Simulation summary

Formula, Case, Functional, Remark, Work function φ [eV]
nickel(II) telluride, two-dimensional crystal, r2SCAN, -, 4.6
Ti2Te3S, "two-dimensional crystal, ε_biax = +3% in plane", PBE, -, 5.1
TiSeTe, "two-dimensional crystal, lattice parameters set to MoSeTe values", r2SCAN, doubtful, 4.8
ZrSnSe4, "two-dimensional crystal, ε_biax = -1% in plane", RPBE, -, 5.7
VMoSeTe3, sheet, PBE, doubtful, 5.0
TaSnS4, two-dimensional crystal, PBE, -, 5.9
Cd4S2SeTe, two-dimensional crystal, SCAN, doubtful, 4.5
TaVNb2S8, "two-dimensional crystal, ε_biax = -1.2% in plane", WC, -, 5.5